Calculated properties

the reaction cyclo[CCCH2CH2CH(O)CH]* → CCH2CH2CH(O)CHC* on W(110); harmonic transition-state theory on r²SCAN+rVV10//rev-vdW-DF2 (remark: the same calculation in rev-vdW-DF2 missed its lab check on barriers); log10 of the forward rate constant in s⁻¹ at 200 °C 5.5; log10 of the forward rate constant in s⁻¹ at 300 °C 6.8; log10 of the forward rate constant in s⁻¹ at 400 °C 7.8; log10 of the reverse rate coefficient in s⁻¹ at 300 °C 2.1